First-principles data

compound  space group  case  functional  remark  surface energy [J/m2]
CsHf3ZrN5  R3m  (0001) surface  r2SCAN+rVV10  -  0.20
rhombohedral Al₄SiCN₄(101̄1) surface  #160  -  r²SCAN  may be polar  2.91
monoclinic Bi₆ThTcO₈(NO₃)₈(110) surface  #8  -  r2SCAN+rVV10  may be polar  0.18
Ba10Au3I17  P21/m  (100) surface  r2SCAN+rVV10  perhaps lowered by a distortion  0.36